Simulation summary

Task: estimate the DFT (PBEsol) result for barium digermanide (space group Cmmm).
Answer: electronic density of states near the Fermi level (within about 0.4 eV) 0.486 states/eV per atom

Q: What does MS0 give for AgO2Rb3STl2 (space group P-4m2)?
A: The average electron effective mass is 0.67 m0.

Task: estimate the TM result for HfMgSc2 (space group R-3m) (remark: doubtful: it includes the strain energy of another functional's geometry).
Answer: enthalpy of formation 0.0 eV atom⁻¹

Task: estimate the DFT (r2SCAN) result for Bi_Cd in CdGe2O5 (space group P-1) (1 in 4) (remark: doubtful).
Answer: ΔE_sub 2.2 eV

Task: estimate the DFT (r2SCAN) result for neutral Va_Hg in EuHg (space group Pm-3m) (32-atom cell, Hg-rich).
Answer: defect formation enthalpy ΔH_f 1.5 eV

Task: estimate the MACE-MPA-0 (machine-learned potential) result for ReSeTe (001) (space group F-43m) (10.2 Å film).
Answer: surface energy σ 0.4 J/m2

Task: estimate the DFT (r2SCAN) result for diiron boride (100) (space group I4/mcm) (5.0 Å film) (remark: doubtful).
Answer: electron work function 3.3 eV
In the lab, Fe2B (I4/mcm) shows a work function of 3.3 eV.

Task: estimate the hybrid DFT (HSE06) result for Al_Pb (next to 2 S and 4 Te) in Pb6SSeTe4 (space group P1) (1 in 18) (remark: doubtful: it includes the strain energy of another functional's geometry).
Answer: ΔE_sub 0.3 eV

Q: What does DFT (r2SCAN) give for PdRhYZn (110) (space group F-43m) (9.1 Å film)?
A: The average nearest-neighbor distance is 2.664 angstrom, the vertical distance between the film's topmost and bottommost nuclei is 7.702 angstrom and the shortest interatomic distance is 2.609 angstrom.

Q: What does DFT (PBEsol) give for MoSc2Si2 (space group P4/mbm)?
A: The electronic density of states near the Fermi level (within about 0.2 eV) is 0.606 states/eV per atom, the VRH shear modulus G is 92.87 GPa, the E_Hill is 226.6 GPa, the C11 is 285.1 GPa, the C12 is 89.08 GPa and the C13 is 83.08 GPa.

Task: estimate the PET-OMat-S+D3(BJ) (machine-learned potential) result for magnesium germanium nitride (space group P2_1/c).
Answer: bulk modulus K 136 GPa

Task: estimate the DFT (r2SCAN) result for the (11-20) surface of BaPdZnAl (space group R3m) (6.5 Å film).
Answer: electronic density of states near the Fermi level (within about 0.2 eV) 0.430 states/eV per atom

Task: estimate the HSE12s result for Au2BiMg (110) (space group P4/mmm) (7.3 Å film).
Answer: electronic density of states near the Fermi level (within about 0.2 eV) 0.346 states/eV per atom

Q: What does hybrid DFT (HSE06) give for 2H-cuprous aluminate (10-10) (12.3 Å film)?
A: The average nearest-neighbor distance is 1.856 angstrom, the vertical distance between the film's topmost and bottommost nuclei is 11.69 angstrom and the shortest interatomic distance is 1.809 angstrom.

Task: estimate the DFT (PBEsol) result for neutral Va_Pt (site 1 of 3) in Cu3Pt5 (space group R-3m) (32-atom cell).
Answer: electronic density of states near the Fermi level (within about 0.4 eV) 0.797 states/eV per atom

Q: What does HISS+SOC give for the (11-20) surface of LaAgPb (space group P63mc) (9.7 Å film)?
A: The electron work function is 3.5 eV.

Task: estimate the DFT (PBEsol) result for MgRu6V5 (space group Immm).
Answer: frequency of the lowest Γ-point optical mode (negative values denote imaginary frequencies) 95.35 cm^-1

Q: What does hybrid DFT (HSE06) give for NiPPd (100) (space group P4/nmm) (7.1 Å film)?
A: The electron work function is 5.1 eV.

Q: What does r2SCAN+rVV10 give for B4Co2V (space group Immm)?
A: The electronic density of states near the Fermi level (within about 0.4 eV) is 0.345 states/eV per atom.

Task: estimate the r2SCAN+D3(BJ) result for Se2TeTi3 (space group C2/m).
Answer: electronic density of states near the Fermi level (within about 0.4 eV) 0.662 states/eV per atom and mixing enthalpy with respect to P4/nmm TiTe and P4/nmm TiSe 11.64 meV atom⁻¹

Q: What does r2SCAN+rVV10 give for Br_S (site 3 of 4) in ordered SnS1.6Se0.4 (space group P-3m1) (1 in 24) (remark: doubtful: the moment doesn't fit the electron count, so bands are partly filled on this k-mesh)?
A: The total spin moment m_s of the cell is 0.517 μB and the maximum site-projected spin moment is 0.046 μB.

Q: What does SevenNet-l3i5 (machine-learned potential) give for a neutral Ni-on-Ti antisite in TiNiSi4 (space group C2/m) (36-atom cell, from the pure elements)?
A: The defect formation enthalpy ΔH_f is 1.0 eV.

Q: What does TASK give for a sheet of CaHI (space group P4/nmm) (2 layers)?
A: The E_vac − E_VBM is 6.9 eV.

Q: What does r2SCAN+D3(BJ) give for Ag2K3RbSb2 (space group Pm)?
A: The calculated max. energy gap near E_F is 1.413 eV and the calculated energy separation between the highest filled and lowest empty states is 1.413 eV.

Q: What does DFT (r2SCAN) give for Zn_Ag in AgCu3 (space group P4/mmm) (12.5% Zn)?
A: The cell parameter a is 2.755 angstrom, the lattice constant c is 13.51 angstrom, the average nearest-neighbor distance at the 12-coordinate dopant site is 2.659 angstrom and the relative variation of the volume per atom is -0.913 %.

Task: estimate the DFT (r2SCAN) result for N_O in Ba2Ge2OY2 (space group I4/mmm) (1 in 5).
Answer: cell parameter a 4.717 angstrom, lattice constant c 17.42 angstrom, average nearest-neighbor distance at the 4-coordinate dopant site 2.328 angstrom and relative variation of the volume per atom 0.330 %

Q: What does DFT (r2SCAN) give for O3SZn4 (100) (space group I-42m) (9.6 Å film)?
A: The average nearest-neighbor distance is 1.932 angstrom, the vertical distance between the film's topmost and bottommost nuclei is 7.962 angstrom and the shortest interatomic distance is 1.769 angstrom.

Task: estimate the SevenNet-0 (machine-learned potential) result for CoHf4Zr (space group P4/mmm).
Answer: volume 20 Å^3/atom

Q: What does DFT (PBEsol) give for Cu_Ge in a sheet of germanium monosulfide (1 in 16) (remark: doubtful)?
A: The electron work function is 6.2 eV.

Task: estimate the DFT (PBEsol) result for a neutral S-on-Sn antisite in CdSnS2 (space group P4/mmm) (32-atom cell, from the pure elements) (remark: doubtful: it includes the strain energy of another functional's geometry).
Answer: defect formation enthalpy ΔH_f 2.0 eV

Task: estimate the rSCAN result for BTiZr (space group Cm).
Answer: electronic density of states near the Fermi level (within about 0.4 eV) 0.765 states/eV per atom

Q: What does BEEF-vdW give for the (010) surface of V5Mn6Ge (space group Cmmm) (12.0 Å film) (remark: doubtful: the result may owe much to the strain of another method's geometry)?
A: The maximum site-projected spin moment is 2.999 μB.